DFT results

HSE06@PBE predicts that GaAl5N6(10-10) surface (P31m, #157) (9.4 Å film) has a calculated lowest direct band-gap energy E_dir of 4.032 eV.